Relaxed structures from a DFT study of B on Te's site in Bi3SbTe6 (R-3m)

They can include metastable forms and reference structures, such as a clean host or a free molecule. Learned potentials proposed many of the starting structures, and made any amorphous part.

A periodic cell (BBi18Sb6Te35, charge -4, atomic moments summing to 0.6 μB), relaxed in r2SCAN+rVV10:
60
Lattice="-4.3691 -2.5225 -10.4233 8.7383 5.045 -10.4233 0 -15.1351 0" pbc="T T T"
Bi 4.385 0.007 -18.887
Sb 4.496 -7.807 -18.809
Te 2.12 -13.873 -17.199
Te 2.276 -6.401 -17.157
Te 4.346 -2.504 -17.064
Te 4.199 -11.489 -15.71
Te 0.013 -5.016 -14.252
Te 2.135 -1.161 -14.253
Te 6.641 -1.146 -14.318
Te 0.1 -12.667 -14.193
Te 2.3 -8.832 -14.2
Te 6.466 -8.812 -14.228
Te 4.358 -5.084 -14.198
B 4.473 -12.419 -13.667
Bi 4.445 0.452 -12.828
Bi -2.097 -11.381 -12.471
Bi 2.552 -11.447 -12.485
Bi 6.412 -11.423 -12.545
Bi 0.076 -7.556 -12.522
Sb 4.382 -7.504 -12.477
Bi -2.219 -3.787 -12.54
Bi 6.552 -3.698 -12.529
Sb 0.067 0.031 -12.485
Bi 2.143 -3.654 -12.409
Te -2.163 -13.882 -10.47
Te -2.179 -6.299 -10.471
Te 2.199 -6.292 -10.488
Te 6.585 -6.256 -10.49
Te -0.05 -2.511 -10.466
Te 2.143 1.218 -10.465
Te -4.277 -17.557 -10.378
Te 0 -10.067 -10.401
Te 4.435 -10.048 -10.351
Te 4.347 -2.471 -10.435
Te 6.556 1.251 -10.441
Bi 4.378 -4.984 -8.468
Bi 0.007 -12.656 -8.437
Bi -2.177 -8.875 -8.444
Bi 2.223 -8.808 -8.38
Bi 6.654 -8.759 -8.391
Sb -0.056 -5.029 -8.4
Bi 2.059 -1.274 -8.432
Bi 6.568 -1.299 -8.395
Sb 4.374 2.497 -8.419
Bi -2.893 -15.983 -7.914
Te -2.126 -3.748 -6.754
Te -2.252 -11.41 -6.715
Te 2.259 -11.377 -6.695
Te -0.014 -7.522 -6.688
Te 2.118 -3.817 -6.703
Te 4.339 0.026 -6.723
Te -0.095 -15.118 -6.623
Te 4.407 -7.536 -6.647
Te 2.227 -13.84 -3.812
Te 0.015 -10.047 -3.829
Te 2.156 -6.26 -3.792
Te -0.056 -2.574 -3.814
Bi -0.024 -12.613 -2.127
Sb 0.02 -5.094 -2.042
Te 0.013 -7.561 -0.082

A periodic cell (BBi18Sb6Te35, charge -3), relaxed in r2SCAN+rVV10:
60
Lattice="-4.3691 -2.5225 -10.4233 8.7383 5.045 -10.4233 0 -15.1351 0" pbc="T T T"
Bi 4.366 0.333 -19.208
Sb 4.348 -7.58 -18.787
Te 4.385 -10.093 -17.199
Te 2.206 1.274 -17.204
Te 2.228 -6.333 -17.063
Te 4.362 -2.409 -17.139
Te 0.008 -12.696 -14.208
Te 2.271 -8.812 -14.218
Te 4.374 -5.095 -14.21
Te 2.115 -1.214 -14.207
Te 6.613 -1.2 -14.22
Te 6.553 -8.84 -14.071
Te -0.096 -4.984 -14.136
Te 4.482 2.588 -14.132
Sb -0.017 -15.143 -12.483
Bi -2.208 -11.377 -12.501
Bi 2.244 -11.373 -12.497
Sb 4.392 -7.557 -12.492
Bi 0.02 -7.522 -12.506
Bi 2.15 -3.792 -12.501
Bi 6.604 -3.789 -12.504
Bi 4.38 0.063 -12.501
Bi -2.47 -3.619 -12.065
Bi 6.859 3.96 -12.061
Te -2.167 -13.833 -10.424
Te 0 -10.09 -10.424
Te 4.329 -10.083 -10.427
Te -2.153 -6.361 -10.427
Te 2.185 -6.306 -10.427
Te 6.525 -6.253 -10.423
B -4.364 -2.525 -10.427
Te 0.044 -2.531 -10.424
Te 4.372 -2.524 -10.428
Te 6.541 1.217 -10.431
Te 2.188 1.261 -10.425
Bi 6.829 -8.987 -8.766
Bi -2.495 -1.44 -8.792
Bi -0.01 -12.677 -8.35
Bi 2.214 -8.822 -8.355
Sb -0.023 -5.057 -8.364
Bi 2.125 -1.239 -8.35
Bi 6.578 -1.237 -8.352
Sb 4.385 2.528 -8.373
Bi -2.233 -8.825 -8.345
Bi 4.349 -5.087 -8.35
Te -2.181 -3.773 -6.781
Te 4.47 -7.633 -6.719
Te -0.112 -0.066 -6.717
Te -2.242 -11.414 -6.633
Te 2.258 -11.401 -6.647
Te -0.001 -7.519 -6.639
Te 2.104 -3.803 -6.635
Te 4.365 0.083 -6.643
Te 2.146 -6.28 -3.793
Te 0.009 -10.206 -3.711
Te -0.011 -2.519 -3.651
Te 2.164 1.247 -3.643
Sb 0.021 -5.029 -2.073
Bi 0.001 -12.945 -1.64
Te 0.002 -7.569 -0.001

A periodic cell (BBi18Sb6Te35, charge -1), relaxed in r2SCAN+rVV10:
60
Lattice="-4.3691 -2.5225 -10.4233 8.7383 5.045 -10.4233 0 -15.1351 0" pbc="T T T"
Sb 4.32 -7.537 -18.882
Bi 4.392 -0.116 -18.857
Te 2.246 -6.343 -17.186
Te 4.343 -2.603 -17.175
Te 2.154 1.233 -17.14
Te 4.045 -9.888 -17.041
Te -0.021 -5.082 -14.438
Te 6.472 -8.829 -14.275
Te 2.116 -1.243 -14.251
Te 4.353 2.482 -14.302
Te -0.044 -12.795 -14.224
Te 2.176 -8.815 -14.152
Te 4.356 -5.154 -14.249
Te 6.588 -1.298 -14.16
Bi 2.082 -3.883 -12.758
Bi -2.263 -11.374 -12.695
Bi 6.625 3.742 -12.677
Bi -0.041 -7.457 -12.613
Bi 2.162 -11.402 -12.509
Bi 6.576 -3.833 -12.539
Bi 4.365 -0.017 -12.488
Sb 4.342 -7.615 -12.438
Sb -0.003 -0.113 -12.449
Bi -3.56 -2.669 -10.929
Te -0.049 -10.135 -10.552
Te 4.372 -10.133 -10.515
Te 6.528 -6.352 -10.481
Te -2.195 -6.291 -10.46
Te 2.167 -6.307 -10.534
Te 4.321 -2.582 -10.519
Te 2.21 1.244 -10.456
Te 6.552 1.258 -10.521
Te -2.136 -14.195 -10.359
Te -0.096 -2.344 -10.209
B -2.039 -1.257 -9.701
Bi 2.154 -8.885 -8.579
Bi -2.19 -8.791 -8.586
Bi -0.005 -12.617 -8.452
Bi 4.344 -5.053 -8.492
Bi 6.517 -1.297 -8.54
Bi 6.48 -8.818 -8.42
Sb -0.039 -5.146 -8.446
Bi 2.2 -1.263 -8.408
Sb 4.362 2.484 -8.408
Bi -2.143 -1.261 -7.273
Te -2.253 -11.401 -6.762
Te 2.239 -11.37 -6.752
Te 0.021 -7.556 -6.774
Te 4.311 -7.634 -6.747
Te 2.142 -3.85 -6.721
Te 4.463 0.067 -6.692
Te -2.143 -4.203 -6.609
Te 0.434 0.241 -6.497
Te -0.04 -10.042 -3.997
Te 2.108 -6.289 -3.855
Te 0.03 -2.623 -3.803
Te 2.155 0.606 -3.138
Bi -0.077 -12.738 -2.09
Sb -0.023 -4.966 -2.106
Te 0.003 -7.622 -0.087

A periodic cell (BBi18Sb6Te35, charge -1, atomic moments summing to 1.2 μB), relaxed in r2SCAN+rVV10:
60
Lattice="-4.3691 -2.5225 -10.4233 8.7383 5.045 -10.4233 0 -15.1351 0" pbc="T T T"
Bi 4.393 -0.029 -18.888
Sb 4.332 -7.547 -18.85
Te 2.251 -6.378 -17.154
Te 2.146 1.207 -17.155
Te 4.348 -2.633 -17.104
Te 4.069 -9.927 -16.975
Te -0.038 -5.078 -14.382
Te 0.029 -12.681 -14.28
Te 6.489 -8.844 -14.25
Te 2.146 -1.274 -14.302
Te 4.388 2.471 -14.278
Te 4.37 -5.168 -14.213
Te 6.59 -1.328 -14.179
Te 2.198 -8.814 -14.137
Bi 2.086 -3.886 -12.729
Sb -0.009 -0.032 -12.668
Bi -2.191 -11.343 -12.624
Bi -0.028 -7.449 -12.585
Bi 6.66 3.703 -12.649
Bi 2.213 -11.375 -12.487
Bi 6.565 -3.84 -12.482
Bi 4.374 -0.055 -12.485
Sb 4.393 -7.604 -12.417
Te -0.025 -10.16 -10.505
Te 4.414 -10.146 -10.475
Te 6.542 -6.366 -10.48
Te -2.231 -6.307 -10.461
Te 2.158 -6.317 -10.494
Te 4.313 -2.579 -10.492
Bi -4.106 -2.533 -10.471
Te 6.561 1.233 -10.486
Te -2.144 -14.2 -10.428
Te -0.231 -2.428 -10.377
Te 2.218 1.238 -10.445
B -2.1 -1.28 -9.871
Bi 6.696 -8.932 -8.567
Bi 2.235 -8.87 -8.471
Bi -2.214 -8.778 -8.528
Bi 2.122 -1.302 -8.487
Bi 6.54 -1.305 -8.459
Bi 0.004 -12.616 -8.442
Sb -0.04 -5.119 -8.444
Bi 4.352 -5.111 -8.439
Sb 4.367 2.464 -8.446
Bi -2.214 -1.296 -7.461
Te 0.005 -7.544 -6.765
Te -2.246 -11.425 -6.745
Te 2.248 -11.402 -6.729
Te 4.321 -7.591 -6.682
Te 2.114 -3.845 -6.743
Te 4.389 0.018 -6.727
Te -2.136 -4.16 -6.551
Te 0.248 0.098 -6.506
Te -0.019 -10.086 -3.916
Te 2.114 -6.305 -3.85
Te 0.108 -2.633 -3.741
Te 2.287 1.103 -3.647
Bi 0.029 -12.684 -2.207
Sb 0.002 -4.987 -2.108
Te 0.014 -7.671 -0.051

A periodic cell (BBi18Sb6Te35, charge +1), relaxed in r2SCAN+rVV10:
60
Lattice="-4.3691 -2.5225 -10.4233 8.7383 5.045 -10.4233 0 -15.1351 0" pbc="T T T"
B 4.378 -0.66 -19.681
Sb 4.353 -7.552 -18.882
Bi 4.372 -0.018 -17.373
Te 2.21 -6.337 -17.177
Te 4.378 -9.949 -17.134
Te 1.734 -13.696 -16.999
Te 4.37 -2.969 -16.879
Te 4.388 -12.533 -14.263
Te 6.489 -8.744 -14.341
Te 2.221 -8.744 -14.205
Te 4.371 -5.16 -14.167
Te -0.058 -4.934 -14.219
Te 2.137 -1.183 -14.23
Te 6.632 -1.199 -14.228
Te -0.057 -12.593 -14.146
Bi 0.017 -7.476 -12.658
Bi 6.759 -11.161 -12.629
Bi 4.343 0.04 -12.634
Bi -2.274 -11.351 -12.509
Bi 2.212 -11.305 -12.485
Bi 2.141 -3.788 -12.53
Bi 6.616 -3.825 -12.544
Sb 0.009 -15.038 -12.415
Sb 4.398 -7.546 -12.425
Bi -2.557 -3.392 -12.383
Te -2.236 -13.895 -10.518
Te 2.189 -13.849 -10.521
Te 4.435 -10.089 -10.466
Te -0.016 -10.033 -10.478
Te 2.209 -6.303 -10.547
Te 6.622 -6.334 -10.532
Te -0.014 -2.48 -10.468
Te 4.383 -2.454 -10.474
Te 8.707 -2.439 -10.486
Te -2.464 -6.08 -10.278
Te 6.853 1.51 -10.278
Bi 4.405 -5.019 -8.578
Bi -0.03 -12.565 -8.548
Bi 2.151 -8.806 -8.525
Bi 2.199 -1.261 -8.513
Bi -2.069 -16.306 -8.364
Sb 4.289 -12.564 -8.373
Bi -2.195 -8.836 -8.437
Bi 6.429 -8.751 -8.365
Sb 0.101 -5.009 -8.41
Bi 6.534 -1.288 -8.415
Te -2.213 -11.362 -6.768
Te 2.141 -11.328 -6.767
Te 2.259 -3.804 -6.783
Te 0.018 -15.057 -6.701
Te 0.035 -7.491 -6.733
Te 4.348 -7.489 -6.714
Te 4.366 0.076 -6.71
Te -1.693 -3.627 -6.607
Te 2.288 -13.771 -3.868
Te -0.001 -10.12 -3.825
Te 2.108 -6.246 -3.821
Te 0.096 -2.488 -3.837
Bi 0.034 -12.942 -2.066
Sb 0.013 -5.01 -2.115

A periodic cell (BBi18Sb6Te35, charge +3), relaxed in r2SCAN+rVV10:
60
Lattice="-4.3691 -2.5225 -10.4233 8.7383 5.045 -10.4233 0 -15.1351 0" pbc="T T T"
B 4.35 -0.661 -19.701
Sb 4.371 -7.562 -18.912
Bi 4.345 -0.02 -17.393
Te 2.219 -6.36 -17.182
Te 4.373 -9.954 -17.113
Te 1.712 -13.702 -16.985
Te 4.362 -2.973 -16.864
Te 4.337 -12.545 -14.346
Te 6.442 -8.745 -14.33
Te 0.038 -4.963 -14.332
Te 2.191 -8.739 -14.186
Te 4.374 -5.161 -14.153
Te 2.156 -1.185 -14.222
Te 6.626 -1.223 -14.221
Te -0.059 -12.58 -14.141
Bi 6.505 -11.292 -12.732
Bi -2.052 -3.672 -12.68
Bi 0.011 -7.533 -12.591
Bi 4.351 0.017 -12.614
Bi 2.231 -3.755 -12.468
Bi 6.563 -3.779 -12.463
Sb 0.032 -15.03 -12.437
Bi -2.211 -11.308 -12.441
Bi 2.172 -11.288 -12.444
Sb 4.377 -7.549 -12.414
Te -2.226 -13.888 -10.517
Te 2.197 -13.849 -10.506
Te 4.424 -10.096 -10.463
Te -0.01 -10.023 -10.501
Te 2.187 -6.295 -10.53
Te 6.599 -6.331 -10.513
Te -0.003 -2.476 -10.468
Te 8.702 -2.46 -10.457
Te 4.38 -2.446 -10.499
Te -2.475 -6.1 -10.252
Te 6.822 1.479 -10.277
Bi -0.028 -12.574 -8.504
Bi 2.166 -8.79 -8.489
Bi 4.384 -5.02 -8.535
Bi 2.193 -1.238 -8.46
Sb 4.285 -12.565 -8.404
Bi -2.216 -8.839 -8.4
Sb 0.079 -4.981 -8.423
Bi 6.546 -1.287 -8.374
Bi -2.081 -16.307 -8.307
Bi 6.441 -8.764 -8.322
Te -2.229 -11.384 -6.752
Te 2.15 -11.332 -6.767
Te 2.221 -3.799 -6.765
Te 0.03 -15.046 -6.665
Te 0.024 -7.476 -6.744
Te 4.347 -7.485 -6.696
Te 4.36 0.095 -6.698
Te -1.724 -3.625 -6.595
Te 2.315 -13.76 -3.887
Te -0.002 -10.065 -3.878
Te 2.1 -6.259 -3.808
Te 0.063 -2.533 -3.831
Bi 0.022 -12.522 -2.255
Sb 0.003 -5.016 -2.12

A periodic cell (BBi18Sb6Te35, charge -2, atomic moments summing to 0.6 μB), relaxed in r2SCAN+rVV10:
60
Lattice="-4.3691 -2.5225 -10.4233 8.7383 5.045 -10.4233 0 -15.1351 0" pbc="T T T"
Sb 4.332 -7.555 -18.859
Bi 4.385 -0.036 -18.87
Te 2.252 -6.382 -17.154
Te 2.145 1.219 -17.168
Te 4.343 -2.646 -17.118
Te 4.084 -9.947 -17.011
Te -0.053 -5.083 -14.359
Te 0.022 -12.661 -14.276
Te 6.49 -8.843 -14.262
Te 2.143 -1.261 -14.293
Te 4.39 2.483 -14.267
Te 4.355 -5.163 -14.21
Te 6.569 -1.324 -14.167
Te 2.204 -8.812 -14.146
Bi 2.073 -3.878 -12.72
Sb -0.017 -0.029 -12.677
Bi -2.188 -11.34 -12.613
Bi -0.025 -7.46 -12.57
Bi 6.674 3.717 -12.633
Bi 2.224 -11.374 -12.485
Bi 6.561 -3.838 -12.477
Bi 4.373 -0.049 -12.459
Sb 4.392 -7.603 -12.424
Te -0.024 -10.165 -10.495
Te 4.402 -10.138 -10.472
Te 6.544 -6.366 -10.479
Te -2.228 -6.317 -10.461
Te 2.162 -6.311 -10.503
Bi -4.084 -2.584 -10.49
Te 4.3 -2.578 -10.486
Te 6.55 1.244 -10.475
Te -2.148 -14.195 -10.419
Te -0.227 -2.417 -10.394
Te 2.202 1.244 -10.44
B -2.109 -1.285 -9.895
Bi 6.774 -8.967 -8.649
Bi -2.214 -8.785 -8.54
Sb -0.044 -5.127 -8.453
Bi 2.12 -1.301 -8.469
Bi 6.527 -1.309 -8.469
Bi 0.012 -12.621 -8.419
Bi 2.26 -8.857 -8.446
Bi 4.353 -5.154 -8.41
Sb 4.369 2.471 -8.447
Bi -2.21 -1.304 -7.485
Te -0.007 -7.543 -6.775
Te -2.253 -11.424 -6.737
Te 2.25 -11.374 -6.719
Te 4.321 -7.598 -6.666
Te 2.104 -3.849 -6.743
Te 4.39 0.014 -6.728
Te -2.138 -4.162 -6.552
Te 0.252 0.101 -6.468
Te -0.03 -10.082 -3.905
Te 2.103 -6.296 -3.831
Te 0.111 -2.625 -3.738
Te 2.288 1.157 -3.729
Bi 0.047 -12.714 -2.21
Sb 0.012 -4.985 -2.109
Te 0 -7.663 -0.047

A periodic cell (BBi18Sb6Te35, atomic moments summing to 0.6 μB), relaxed in r2SCAN+rVV10:
60
Lattice="-4.3691 -2.5225 -10.4233 8.7383 5.045 -10.4233 0 -15.1351 0" pbc="T T T"
Sb 4.311 -7.518 -18.842
Bi 4.365 -0.127 -18.756
Te 2.249 -6.33 -17.156
Te 4.358 -2.594 -17.123
Te 2.115 1.219 -17.084
Te 4.1 -9.909 -16.951
Te -0.037 -5.06 -14.38
Te 6.439 -8.802 -14.302
Te 2.162 -1.235 -14.256
Te 4.35 2.483 -14.289
Te -0.019 -12.747 -14.235
Te 4.365 -5.141 -14.212
Te 2.185 -8.804 -14.145
Te 6.605 -1.287 -14.137
Bi -2.251 -11.373 -12.652
Bi 2.091 -3.866 -12.723
Bi 6.649 3.792 -12.682
Bi -0.043 -7.435 -12.584
Bi 2.196 -11.384 -12.494
Bi 6.585 -3.836 -12.499
Sb 0.074 -0.042 -12.513
Bi 4.393 0.011 -12.473
Sb 4.35 -7.599 -12.42
Bi -3.358 -2.857 -11.366
Te -0.041 -10.169 -10.491
Te 4.39 -10.121 -10.478
Te 6.539 -6.37 -10.454
Te 2.163 -6.315 -10.481
Te 4.316 -2.561 -10.459
Te 6.57 1.293 -10.485
Te -2.145 -14.216 -10.434
Te -2.199 -6.272 -10.412
Te 2.208 1.246 -10.441
Te -0.036 -2.384 -10.305
B -2.022 -1.329 -10.035
Bi -2.171 -8.792 -8.567
Bi 2.147 -8.907 -8.533
Bi 4.347 -5.045 -8.475
Bi 6.499 -1.278 -8.515
Bi -0.054 -12.648 -8.438
Sb -0.021 -5.152 -8.413
Bi 2.169 -1.285 -8.39
Sb 4.343 2.478 -8.388
Bi 6.45 -8.823 -8.344
Bi -2.283 -1.351 -7.616
Te -2.258 -11.378 -6.741
Te 2.196 -11.436 -6.722
Te 0.018 -7.554 -6.736
Te 4.308 -7.62 -6.69
Te 2.157 -3.855 -6.702
Te 4.414 0.066 -6.671
Te -2.12 -4.128 -6.523
Te 0.142 0.051 -6.52
Te -0.042 -10.037 -3.957
Te 2.114 -6.289 -3.809
Te 0.038 -2.639 -3.81
Te 2.204 0.865 -3.424
Bi -0.091 -12.75 -2.124
Sb -0.018 -4.954 -2.077
Te 0 -7.627 -0.034

A periodic cell (BBi18Sb6Te35, charge +2, atomic moments summing to 0.5 μB), relaxed in r2SCAN+rVV10:
60
Lattice="-4.3691 -2.5225 -10.4233 8.7383 5.045 -10.4233 0 -15.1351 0" pbc="T T T"
B 4.369 -0.651 -19.708
Sb 4.363 -7.552 -18.892
Bi 4.355 -0.012 -17.399
Te 2.21 -6.345 -17.169
Te 4.37 -9.958 -17.126
Te 1.72 -13.696 -17.001
Te 4.362 -2.962 -16.86
Te 4.386 -12.523 -14.279
Te 6.449 -8.741 -14.345
Te -0.034 -4.919 -14.255
Te 2.195 -8.733 -14.19
Te 4.367 -5.158 -14.157
Te 2.153 -1.173 -14.223
Te 6.633 -1.21 -14.226
Te -0.056 -12.587 -14.145
Bi 6.666 -11.205 -12.665
Bi 0.003 -7.513 -12.615
Bi -2.254 -3.555 -12.578
Bi 4.356 0.029 -12.615
Bi -2.236 -11.33 -12.464
Bi 2.192 -11.292 -12.46
Bi 2.199 -3.757 -12.48
Bi 6.585 -3.801 -12.492
Sb 0.016 -15.03 -12.438
Sb 4.384 -7.545 -12.417
Te -2.237 -13.883 -10.518
Te 2.183 -13.852 -10.515
Te 4.421 -10.093 -10.467
Te -0.019 -10.018 -10.491
Te 2.191 -6.293 -10.534
Te 6.606 -6.325 -10.526
Te -0.002 -2.486 -10.462
Te 4.385 -2.452 -10.482
Te 8.707 -2.452 -10.467
Te -2.458 -6.105 -10.266
Te 6.844 1.484 -10.29
Bi -0.036 -12.569 -8.525
Bi 2.159 -8.795 -8.505
Bi 4.395 -5.023 -8.546
Bi 2.193 -1.249 -8.48
Bi -2.105 -16.317 -8.359
Sb 4.284 -12.562 -8.395
Bi -2.204 -8.833 -8.402
Bi 6.454 -8.768 -8.368
Sb 0.094 -4.994 -8.409
Bi 6.542 -1.283 -8.386
Te -2.226 -11.375 -6.752
Te 2.145 -11.334 -6.772
Te 2.241 -3.802 -6.767
Te 0.003 -15.06 -6.699
Te 0.032 -7.49 -6.723
Te 4.36 -7.5 -6.716
Te 4.356 0.092 -6.703
Te -1.718 -3.622 -6.609
Te 2.299 -13.756 -3.915
Te 0.074 -2.523 -3.855
Te 0 -10.139 -3.815
Te 2.106 -6.261 -3.825
Bi 0.024 -12.751 -2.156
Sb 0.011 -5.011 -2.125

A periodic cell (BBi18Sb6Te35, charge +5), relaxed in r2SCAN+rVV10:
60
Lattice="-4.3691 -2.5225 -10.4233 8.7383 5.045 -10.4233 0 -15.1351 0" pbc="T T T"
Sb 4.37 -7.534 -18.683
Bi 4.322 -0.003 -18.494
Te 2.216 -6.285 -17.058
Te 4.378 -9.897 -17.012
Te 2.066 -13.834 -16.929
Te 4.339 -2.492 -16.881
Te 6.485 -1.272 -14.366
Te 4.343 -12.515 -14.243
Te 6.446 -8.703 -14.209
Te 0.029 -4.948 -14.237
Te -0.007 -12.581 -14.094
Te 2.226 -8.691 -14.089
Te 4.367 -5.063 -14.107
Te 2.148 -1.135 -14.125
Bi 6.494 -11.266 -12.638
Bi -2.097 -3.678 -12.63
Bi 4.367 0.086 -12.452
Sb 0.033 -15.033 -12.352
Bi -2.158 -11.321 -12.375
Bi 2.179 -11.237 -12.405
Bi 0.024 -7.456 -12.416
Bi 6.538 -3.771 -12.419
Bi 2.211 -3.682 -12.421
Sb 4.385 -7.505 -12.333
Te -2.465 -6.305 -10.454
Te 6.834 1.247 -10.455
Te -2.201 -13.833 -10.41
Te 2.231 -13.811 -10.405
Te 4.473 -10.053 -10.41
Te -0.019 -10.004 -10.39
Te 2.162 -6.24 -10.414
Te 6.605 -6.245 -10.414
Te -0.087 -2.485 -10.439
Te 4.381 -2.434 -10.399
Bi 4.41 -5.011 -8.451
Bi -0.052 -12.515 -8.438
Bi 2.208 -8.77 -8.441
Bi 2.141 -1.206 -8.429
Bi -2.17 -8.75 -8.267
Bi 6.507 -8.795 -8.265
Sb 0.039 -4.974 -8.28
Bi 6.463 -1.225 -8.294
Bi -2.126 -16.305 -8.233
Sb 4.284 -12.559 -8.25
Te 2.223 -11.319 -6.677
Te 4.418 -7.533 -6.65
Te 2.152 -3.781 -6.71
Te -0.011 -15.047 -6.597
Te -2.214 -11.301 -6.628
Te 0.081 -7.465 -6.65
Te 4.289 0.09 -6.617
Te -2.09 -3.732 -6.55
Te -0.008 -2.385 -4.081
Te 2.242 -6.297 -3.863
Te 2.307 -13.727 -3.797
Te 0.018 -10.054 -3.777
Sb -0.005 -4.956 -2.874
Bi 0.027 -12.504 -2.161
B 0.003 -4.927 -0.585
Te 0 -7.159 -0.033

A periodic cell (BBi18Sb6Te35, charge +4, atomic moments summing to 0.6 μB), relaxed in r2SCAN+rVV10:
60
Lattice="-4.3691 -2.5225 -10.4233 8.7383 5.045 -10.4233 0 -15.1351 0" pbc="T T T"
Sb 4.361 -7.517 -18.7
Bi 4.334 0.01 -18.519
Te 2.214 -6.274 -17.058
Te 4.38 -9.885 -17.017
Te 2.082 -13.842 -16.944
Te 4.321 -2.485 -16.926
Te 6.388 -1.333 -14.288
Te 4.351 -12.522 -14.234
Te 6.43 -8.684 -14.194
Te 0.009 -4.949 -14.228
Te 0.006 -12.602 -14.086
Te 2.239 -8.697 -14.082
Te 4.348 -5.066 -14.088
Te 2.128 -1.14 -14.107
Bi 6.504 -11.252 -12.633
Bi -2.117 -3.675 -12.623
Bi -2.141 -11.316 -12.386
Bi 2.19 -11.247 -12.396
Bi 0.015 -7.482 -12.423
Bi 6.525 -3.768 -12.4
Bi 2.193 -3.688 -12.397
Bi 4.365 0.068 -12.432
Sb 0.033 -15.043 -12.342
Sb 4.366 -7.498 -12.326
Te -2.471 -6.323 -10.491
Te 6.846 1.237 -10.491
Te -2.219 -13.835 -10.393
Te 2.218 -13.803 -10.381
Te 4.452 -10.053 -10.391
Te -0.01 -9.982 -10.399
Te 6.598 -6.259 -10.385
Te 2.155 -6.232 -10.394
Te -0.084 -2.486 -10.409
Te 4.362 -2.446 -10.399
Bi -0.044 -12.519 -8.446
Bi 2.219 -8.773 -8.432
Bi 4.397 -5.024 -8.431
Bi 2.132 -1.207 -8.426
Sb 4.301 -12.568 -8.271
Bi 6.541 -8.8 -8.299
Bi -2.166 -8.749 -8.287
Sb 0.031 -4.971 -8.255
Bi 6.477 -1.214 -8.302
Bi -2.137 -16.296 -8.232
Te 2.239 -11.323 -6.684
Te 2.142 -3.777 -6.678
Te -0.018 -15.006 -6.618
Te -2.218 -11.297 -6.638
Te 4.45 -7.558 -6.642
Te 0.072 -7.465 -6.634
Te 4.295 0.093 -6.626
Te -2.083 -3.724 -6.522
Te -0.009 -2.225 -4.049
Te 2.397 -6.388 -3.887
Te 2.307 -13.713 -3.776
Te 0.013 -10.048 -3.768
Sb 0.026 -4.967 -2.996
Bi 0.02 -12.497 -2.134
B 0.003 -4.94 -0.694
Te -0.002 -7.161 -0.064

A periodic cell (BBi18Sb6Te35, charge -3), relaxed in r2SCAN+rVV10:
60
Lattice="-4.3691 -2.5225 -10.4233 8.7383 5.045 -10.4233 0 -15.1351 0" pbc="T T T"
Sb 4.354 -7.623 -18.802
Bi 4.397 -0.016 -18.778
Te 4.473 -10.104 -17.2
Te 2.227 -6.346 -17.061
Te 2.133 1.191 -17.084
Te 4.363 -2.531 -16.991
Te 4.381 2.506 -14.256
Te 2.257 -8.802 -14.216
Te 6.531 -8.845 -14.225
Te 6.601 -1.242 -14.225
Te -0.005 -12.692 -14.147
Te 4.274 -5.071 -14.083
Te -0.003 -4.969 -14.093
Te 2.074 -1.293 -14.087
Sb 0.006 -15.068 -12.473
Bi 0.021 -7.54 -12.5
Sb 4.392 -7.508 -12.489
Bi 6.531 -3.805 -12.517
Bi 4.381 0.001 -12.495
Bi 6.605 3.754 -12.508
Bi -2.24 -11.307 -12.437
Bi 2.26 -11.311 -12.437
Bi -1.799 -3.573 -11.989
Bi 1.828 -3.585 -11.984
Te -2.204 -13.856 -10.45
Te 2.19 -13.864 -10.457
Te -0.006 -10.113 -10.416
Te 4.371 -10.104 -10.434
Te 8.691 -10.112 -10.417
Te -2.2 -6.373 -10.428
Te 2.223 -6.38 -10.429
Te 6.55 -6.33 -10.431
Te 4.423 -2.55 -10.418
Te 6.554 1.234 -10.43
B 0.009 -2.818 -10.227
Sb -0.003 -4.741 -8.812
Bi -1.851 -1.484 -8.808
Bi 1.827 -1.48 -8.82
Bi -0.022 -12.677 -8.362
Sb 4.359 2.452 -8.394
Bi -2.16 -8.828 -8.304
Bi 2.127 -8.85 -8.307
Bi 6.588 -8.821 -8.334
Bi 4.339 -5.065 -8.342
Bi 6.508 -1.237 -8.327
Te -2.059 -3.798 -6.787
Te 2.083 -3.773 -6.785
Te 4.275 0.003 -6.772
Te -0.004 -7.548 -6.662
Te 0.001 -0.124 -6.741
Te 2.242 -11.466 -6.644
Te -2.253 -11.446 -6.646
Te 4.357 -7.598 -6.578
Te 0.007 -10.111 -3.84
Te 2.121 -6.26 -3.79
Te 0.105 -2.547 -3.664
Te 2.281 1.23 -3.675
Bi 0.006 -12.599 -2.078
Sb 0.016 -4.973 -2.066
Te -0.003 -7.586 -0.004
